First-principles data

Within DFT (r2SCAN), Mo2AlC MAX phase is found to have a bulk modulus of 209 GPa.
Fe6Al9Ge (P4/nmm, no. 129) was studied in DFT (r2SCAN), where its bulk modulus equals 124 GPa.
Within r2SCAN+U, Mg2Mn2VO5 (Immm, no. 71) is found to have a bulk modulus of 167 GPa.
MgCrSi (P4/nmm, no. 129) was studied in DFT (r2SCAN), where its bulk modulus equals 76 GPa.
Within DFT (r2SCAN), NaBaInTeO6 (P-6c2, no. 188) is found to have a bulk modulus of 105 GPa.
Within DFT (r2SCAN), V2HF3 (Amm2, no. 38) is found to have a bulk modulus of 93 GPa.
YCuTeS (P2_1/c, no. 14) was studied in r2SCAN+rVV10, where its bulk modulus equals 73 GPa.
Within DFT (r2SCAN), V2RuSi6 (C2, no. 5) is found to have a bulk modulus of 201 GPa.
MoCr2Al8 (C2/m) was studied in DFT (r2SCAN), where its bulk modulus equals 110 GPa.
Ti2Sn (P6_3/mmc, no. 194) was studied in DFT (r2SCAN), where its bulk modulus equals 122 GPa.
La2MnRh4B4 (Fmmm, no. 69) was studied in DFT (r2SCAN), where its bulk modulus equals 156 GPa.
Mn2PtGe (P4/mmm) was studied in DFT (r2SCAN), where its bulk modulus equals 129 GPa.